Simulation summary

HSE06 on r²SCAN+rVV10 geometries predicts that h-BN-like GaN with 33.3% In substitution on the cation sublattice, layers constrained to be planar (zero stress, one Ga$_{32}$In$_{16}$N$_{48}$ special quasirandom structure (SQS)) (remark: not checked against measurements) has a highest filled level relative to the wurtzite phase's (aligned at the anions) of 0.17 eV and a lowest empty level relative to the wurtzite phase's (aligned at the anions) of -0.01 eV.
PBEsol ΔSCF on r²SCAN+rVV10 geometries gives an N atom (bonded to 2 C and Si, and to Hf of the surface) of intact adsorbed SiMe3(NMe2) on hydroxylated monoclinic HfO2(-111), with 2.3 terminal OH and 2.3 bridging OH per nm² (coverage 0.76 per nm²) (remark: its lab check passed, but had no case like this) a core-level N 1s binding energy (from the vacuum level of the adsorbate-free surface, calibrated to one measured line) of 404.23 eV.
r²SCAN+rVV10 gives the reaction Ru(EtCp)2 → C14H17Ru* + H* (by C-H scission; Ru(EtCp)2 = bis(ethylcyclopentadienyl)ruthenium) at a full inhibitor layer of acetic acid (bound by AcOH → C2H3O2* + ½ H2; 6.8 per nm²) on bare Co(0001) (1.47 nm² cell) (remark: an unconfirmed saddle; the inhibitors move aside, over an unknown barrier) a reacting C-H distance at the transition state of 1.75 Å, a reacting H-Co distance at the transition state of 1.61 Å and a reacting C-Co distance at the transition state of 3.02 Å.
ωB97M-V//ωB97X-D3(BJ) predicts that the product complex (PC) for the ligand exchange TaF$_{5}$(g) + AlH$_{3}$(g) → TaHF$_{4}$(g) + AlH$_{2}$F(g) (spin singlet) (remark: not checked against measurements) has an enthalpy at 298 K relative to the separated reactants of -144.9 kJ/mol.